Calculated properties

Within rev-vdW-DF2, Mo(N(CH3)2)4 adsorbed on Mo(321) (remark: some starts fell apart, so it may be short-lived) is found to have a shortest Mo_ads–Mo_surf distance of 2.52 angstrom, a closest N(ads)–Mo(surf) contact of 2.15 angstrom, a closest C(ads)–Mo(surf) contact of 2.66 angstrom, a d$_{max}$(Mo-N) within the adsorbate of 2.26 angstrom, a d$_{max}$(C-N) within the adsorbate of 1.48 angstrom and an intra-adsorbate Mo–C bond length of 2.68 angstrom.
the gas-phase dissociation HfF4(NCMe) → HfF4 + MeCN (NCMe: acetonitrile) was studied in r2SCAN-D4//ωB97X-D3(BJ) (remark: not checked against measurements), where its energy required to break the bond at T = 0 K equals 0.81 eV.
Within rev-vdW-DF2, an adlayer of MeCp on Sc/Si-terminated ScSi(010) (axes c < a < b) (1.6 nm² cell) is found to have a Φ at 2.5 adsorbates per nm² of 3.32 eV, an average net Bader charge on each adsorbate at 2.5 nm^-2 of -0.74 e, a Φ at 3.1 adsorbates per nm² of 3.65 eV, an average net Bader charge on each adsorbate at 3.1 nm^-2 of -0.70 e, a Φ at 4.4 adsorbates per nm² of 3.95 eV and an average net Bader charge on each adsorbate at 4.4 nm^-2 of -0.65 e.
The reaction O-MoO2Cl* + H2O → O-MoO2(OH)* + HCl (co-reactant's ligand exchange; following O-H* + MoO2Cl2 → O-MoO2Cl* + HCl; the grafted Mo is bonded to two O of the surface) on hydroxylated monoclinic-phase HfO$_{2}$ ($\bar{1}$11), OH site density 2.3 per nm² terminal plus 2.3 per nm² bridging (1.31 nm² cell) was studied in ωB97M-V//r2SCAN+rVV10 (remark: not checked against measurements), where its E$_{ads}$ of the unreacted molecule (negative = bound) equals -1.42 eV, its energy of reaction between isolated reactants and isolated products equals 0.24 eV, its reaction energy to the adsorbed product state, referenced to the separated reactants, before desorption equals -0.02 eV and its E$_{des}$ of the gaseous product equals 0.26 eV.
CsCl-type RhAl(110) with 8.0 F atoms per nm², deposited at random and annealed (mean of 2 samples, 100 Å² surface cell) was studied in r2SCAN meta-GGA, where its d(Al–F), mean over bonds between added atoms and substrate equals 1.76 angstrom and its d(Rh–F), mean over bonds between added atoms and substrate equals 2.37 angstrom.
SiH3(NMe2) adsorbed on amorphous SiO2 with 4.1 Si-CH3 per nm² (coverage 0.69 per nm², intact) was studied in r2SCAN+rVV10 (remark: one small patch, and a learned potential made the glass), where its minimum nonbonded Si(ads)···O(surf) distance equals 3.20 angstrom and its largest Δr(Si–H) upon adsorption equals -0.014 angstrom.
a pair of neutral C and P atoms in vacuum (lowest electronic state found, positive if the P end is positive) was studied in scalar-relativistic r2SCAN, where its dipole moment at a separation of 1.3 Å equals 0.80 D and its dipole moment at a separation of 1.4 Å equals 0.83 D.
Within r2SCAN+rVV10, the reaction O-[C4H12NSi]* + Ru(EtCp)2 → O-Ru(EtCp)* + [C4H12NSi]EtCp (Ru(EtCp)2 = bis(ethylcyclopentadienyl)ruthenium) at a full inhibitor layer of bis(dimethylamino)dimethylsilane (bound by SiMe2(NMe2)2 + H* → SiC4H12N* + C2H7N; 1.4 per nm²) on model native oxide of Cu: Cu$_{2}$O(100), bridging OH coverage 5.6 per nm² (1.43 nm² cell) (remark: not checked against measurements; from a constrained structure, not a true saddle) is found to have an apparent activation energy relative to the separated reactants of 3.63 eV and a barrier height measured from the adsorbed state of 4.50 eV.
The Al$_\text{In}$-H$_\text{i}$ associate in cubic In$_{2}$O$_{3}$ (charge +1, C1 symmetry, local vibrational mode: the 4th highest of 4, in a phonon gap) was studied in r2SCAN meta-GGA, where its modal KE fraction (O neighbour, 0.98 Å from defect H) equals 0.03 and its mode kinetic energy fraction on O at 1.99 Å from the defect Al atom (3rd highest value among 3 such neighbors) equals 0.03.
Within a collision-limit estimate on PBE0-D3(BJ), the gas-phase reaction As(OtBu)3 → As(OtBu)2 + OtBu (remark: not checked against measurements) is found to have a log10 of the upper-bound first-order rate constant (s⁻¹) in the high-pressure limit at 200 °C of -13.0, a log10 of the upper-bound first-order rate constant (s⁻¹) in the high-pressure limit at 300 °C of -7.1 and a log10 of the upper-bound first-order rate constant (s⁻¹) in the high-pressure limit at 400 °C of -3.0.
Al on Zr's site next to interstitial H in HfZrO4 (Pc) (polar orthorhombic phase, Hf and Zr in alternate (001) planes, charge 0, atom: O with 2 Hf at 2.04 to 2.15 Å and 1 Zr at 2.05 Å, 1.8 Å from the defect) was studied in r2SCAN ΔSCF (remark: such values missed their lab check), where its O 1s binding energy shift with respect to the corresponding site in the pristine bulk equals -0.42 eV, its O 1s core-level shift with respect to the site-averaged pristine bulk value equals -0.21 eV, its initial-state contribution to the O 1s core-level shift relative to the same site in the perfect crystal equals -0.46 eV and its screening contribution to the O 1s binding-energy shift with respect to the corresponding site in the pristine crystal equals 0.04 eV.
Within DFT-LDA, Mg-Hf co-doped wurtzite AlN with 8.33% Mg and 8.33% Hf on the cation sites (stress-free, one quasi-random Al40Mg4Hf4N48 cell, lowest unconstrained path found for polarization reversal in 48 formula units) (remark: not checked against measurements) is found to have a barrier height for polarization switching of 83.8 meV per formula unit.
Within ωB97M-V//ωB97X-D3(BJ), the gas-phase dissociative electron attachment e⁻ + nBuNH2 → CH3CH2CH2CHNH2⁻ + H (parent molecule: butylamine) (remark: not checked against measurements) is found to have a reaction threshold energy from thermochemistry at 0 K of 4.19 eV.
acid hydrolysis of the Al–N bond in the AlN cluster model Al(OH)$_{2}$(H$_{2}$O)-NHAl(OH)$_{2}$(H$_{2}$O) by aqueous H$_{3}$O⁺ (3 further explicit waters, etchant at 1 mol/L, hydrolysis) was studied in ωB97M-V/SMD//B3LYP-D4 (remark: this method missed its lab check; the metal has fewer neighbors than in many solids, so may react far more easily than its film; the metal may hold too few waters; ωB97M-V's barriers on metals are below measured ones; forms with a further bridge, which can be much lower, were left out), where its ΔE‡_elec(gas) contribution to ΔG‡ (25 °C) equals 49.5 kJ mol⁻¹, its continuum solvation correction ΔΔG_solv to the free-energy barrier at 25 °C equals 29.6 kJ mol⁻¹, its ZPE part of the Gibbs barrier (25 °C) equals -14.6 kJ mol⁻¹, its thermal correction to ΔH‡ at 25 °C (ZPE not included) equals 0.8 kJ mol⁻¹ and its entropic contribution (−TΔS‡) to the Gibbs free energy of activation at 25 °C equals -3.4 kJ mol⁻¹.
The reaction Zn(CH3)2* → Zn vacancy + Zn(CH3)2(g) at a top Zn atom (originally bonded to 4 Cl) on δ-phase ZnCl$_{2}$(100) (1.82 nm² cell) was studied in RPBE//r2SCAN+rVV10 (remark: not checked against measurements; a state may be metastable), where its energy required for desorption of the etch product equals -0.24 eV.
Within HSE06 on r2SCAN geometries, an O atom (bonded to 4 In; 3.16 Å from the defect) at an O vacancy (charge +2; the missing O was bonded to 1 In and 3 Zn; nearest metals Zn at 2.2 Å, Zn at 2.6 Å, In at 2.7 Å, Zn at 2.7 Å and Zn at 3.3 Å) in amorphous In-Ga-Zn-O (In:Ga:Zn = 3:1:1) (remark: such values missed their lab check; a learned potential made the glass) is found to have a ¹⁷O quadrupolar coupling constant C_Q of -3.44 MHz.
Fe$_\text{i}$ in B3 AlAs (neutral, 2 unpaired electrons) was studied in r2SCAN meta-GGA, where its Fe self-force constant (same in all directions) equals 4.1 eV/Å².
Within LAK with a full core hole on r2SCAN geometries, an O atom (neighbours Zn at 1.94 Å (which has 5 O), In at 2.04 Å (6 O), In at 2.18 Å (4 O); 3.98 Å from the defect) at an O vacancy (charge 0; the missing O was bonded to 2 In, 1 Ga and 1 Zn; nearest metals Ga at 1.6 Å, In at 1.8 Å, Zn at 2.3 Å, In at 2.7 Å and In at 3.5 Å) in amorphous In-Ga-Zn-O (In:Ga:Zn = 5:1:6) (remark: such values missed their lab check; a learned potential made the glass) is found to have an O K-edge onset energy relative to that of the same atom in the defect-free cell of -0.10 eV and a ΔE$_{centroid}$ (O K-edge XAS, relative to the same atom without the defect) of 0.06 eV.
the gas-phase reaction WCl4(OiPr)2 → WCl3(OiPr)2 + Cl was studied in a collision-limit estimate on ωB97M(2)//PBE0-D3(BJ) (remark: not checked against measurements; the functionals disagree widely), where its log10 of the upper-bound first-order rate constant (s⁻¹) in the high-pressure limit at 200 °C equals -10.7, its log10 of the upper-bound first-order rate constant (s⁻¹) in the high-pressure limit at 300 °C equals -5.7 and its log10 of the upper-bound first-order rate constant (s⁻¹) in the high-pressure limit at 400 °C equals -2.2.
the intermediate in the aqueous cleavage of the Si-C bond of Si(OH)3-CH2SiH3 (a cluster model of SiC or SiCO) by HF2⁻ (4 further explicit waters, etchant at 1 mol/L, associative path; at this point: adduct) was studied in ωB97M-V/SMD//B3LYP-D4, where its WBI of the Si–C bond to the leaving group equals 0.74, its IAO-derived charge of the silicon center equals 1.81 e, its IAO charge q(C) of the leaving atom equals -1.11 e and its Wiberg index of the Si–F bond just formed equals 0.41.
Within PBEsol on r2SCAN+rVV10 geometries, Hf_Al at the 180° domain wall parallel to (10$\bar{1}$0) in hexagonal wurtzite AlN (the zigzag inversion boundary IDB*, charge +1, one defect per 93 Å² of wall, wall moving held flat) (remark: not checked against measurements; uncorrected for its images' field, which can attract the wall) is found to have an E$_{a}$ for the wall step through the defect, easier direction of 2.614 eV, a migration barrier for the domain-wall step through the defect, harder direction of 2.644 eV, an overall barrier to wall passage through the defect, lower-barrier direction of 2.930 eV and a maximum cumulative energy rise as the domain wall passes the defect, harder direction of 2.956 eV.
cyclo-[CH(SiCl$_{3}$)CHCHCHCH] on Si-terminated CoSi$_{2}$(111) was studied in optB88-vdW//rev-vdW-DF2 (remark: the same calculation in rev-vdW-DF2 missed its lab check on binding energies), where its Gibbs adsorption energy within the harmonic approximation at 200 °C and 10 Pa equals 0.53 eV, its Gibbs adsorption energy within the harmonic approximation at 300 °C and 10 Pa equals 0.81 eV and its Gibbs adsorption energy within the harmonic approximation at 400 °C and 10 Pa equals 1.09 eV.
Mn$_\text{Zn}$ in zincite (ZnO) (charge +2, spin 3/2, about Cs symmetry, nucleus: Mn with 4 O at 1.77 to 1.82 Å, part of the defect and with the most spin) was studied in HSE06 hybrid DFT (remark: not checked against measurements), where its nuclear quadrupole coupling constant of ⁵⁵Mn equals 72.6 MHz and its quadrupolar asymmetry parameter η$_{Q}$ equals 0.70.
Within r2SCAN+rVV10, a shorted capacitor of polar (Pca21) Hf0.5Zr0.5O2 (001) between Ta(001) electrodes (8 cation planes thick, ordered alloy, bcc Ta strained to fit the film, abrupt single-domain model, polarization counted from cubic fluorite, planes counted from the interface that the polarization points away from) (remark: not checked against measurements) is found to have a layer-averaged cation Bader charge (cation layer 1) of 2.41 e, a layer-averaged cation Bader charge (cation layer 2) of 2.67 e, a layer-averaged cation Bader charge (cation layer 3) of 2.67 e, a layer-averaged cation Bader charge (cation layer 4) of 2.67 e, a layer-averaged cation Bader charge (cation layer 5) of 2.67 e and a layer-averaged cation Bader charge (cation layer 6) of 2.67 e.
GaN (wurtzite), B content 4.17% of cation sites ((0001) film at -3% biaxial strain, one quasi-random Ga46B2N48 cell) was studied in r2SCAN+rVV10 (remark: not checked against measurements), where its c-axis longitudinal acoustic velocity with piezoelectric stiffening equals 8.68 km s⁻¹.
the elementary step CH$_{3}$CH$_{2}$CH$_{2}$* + * → CH$_{3}$CH$_{2}$CH* + H* on Pt(111) was studied in r2SCAN+rVV10//rev-vdW-DF2 (remark: the same calculation in rev-vdW-DF2 missed its lab check), where its energy barrier for the surface reaction from the adsorbed initial state equals 0.60 eV.
Within PBE0-D3(BJ)//ωB97X-D3(BJ), the reactant complex of the gas-phase oxidative addition Ir(EtCp) + CH3CH2I → Ir(C2H5)(EtCp)I (triplet) (remark: not checked against measurements; strong spin-orbit coupling is left out) is found to have a H$_{rel}$ (298 K, separated reactants as zero) of -151.3 kJ mol⁻¹.
Within RPBE at r2SCAN's lattice, the B$_\text{Si}$-Pt$_\text{Si}$ associate in c-Si (charge -1, Cs symmetry, local vibrational mode: the highest of 3, mainly a stretch of Si-B) is found to have a harmonic frequency calculated in the 64-atom host supercell with one k-point of 712 1/cm.
Within HSE06 ΔSCF, an O atom (bonded to 1 H at 0.97 Å, 1 Ga at 1.86 Å and 1 Al at 2.06 Å; bonded to the added H; 0.7 Å into the amorphous InGaZnO4 from the interface) at an O vacancy with added 2 H (charge +4; 1.8 Å into the amorphous InGaZnO4 from the interface) in a stack of amorphous Al$_{2}$O$_{3}$ on an amorphous InGaZnO$_{4}$ substrate (remark: atoms' shifts narrowly missed their lab check; one small model of the interface; includes a wider rearrangement of the stack; atoms move off their sites; the passivant doesn't stay bonded at the defect; the defect has rebonded away from its first site) is found to have an O 1s binding energy shift relative to the average inside the defect-free amorphous InGaZnO$_{4}$ of 3.08 eV.
the initial intermediate in the rupture of the Si-N bond of Si(NH$_{2}$)$_{2}$F-NHSiH$_{3}$, a molecular model of silicon nitride, by the OH⁻ anion in water (1 further explicit water, etchant at 1 mol/L, associative path; at this point: adduct) was studied in B3LYP-D4/C-PCM, where its Si–N_LG distance (LG: leaving group) equals 1.765 angstrom, its Si–O distance to the incoming group equals 1.773 angstrom and its angle subtended at the central atom by the added group and the leaving group equals 94 deg.
N occupying the oxygen site in amorphous 3:1:2 In-Ga-Zn oxide (at an O site originally bonded to In at 2.03 Å, In at 2.05 Å, In at 2.08 Å) was studied in HISS (remark: a learned potential made the glass; not checked against measurements, and a related check on crystals missed; a single hole may be bound too weakly; one site in one model), where its (+/0) level's depth below the conduction band minimum equals 2.28 eV, its (0/-) level's depth below the conduction band minimum equals 0.32 eV, its (+/0) level relative to the valence band maximum equals 0.83 eV and its (0/-) level relative to the valence band maximum equals 2.80 eV.
Within r2SCAN-D4//ωB97X-D3(BJ), the gas-phase ion-pair formation e⁻ + GeMe(NH2)3 → Ge(NH2)3⁺ + CH3⁻ + e⁻ (remark: not checked against measurements) is found to have a reaction threshold energy from thermochemistry at 0 K of 9.32 eV.